At the PET-OMat-S (machine-learned potential) level, orthorhombic HfZrTi2O8 (C222) (biaxially strained by +1.5% in the (001) plane, cell otherwise fixed) shows an energy difference ΔE with respect to the unstrained lattice of 6.673 meV/atom and a half-trace of the in-plane stress tensor (compression negative) of 5.311 GPa.
At the vdW-DF-cx level, hexagonal WNbS4 (P-6m2) shows a calculated band gap of 0.00 eV.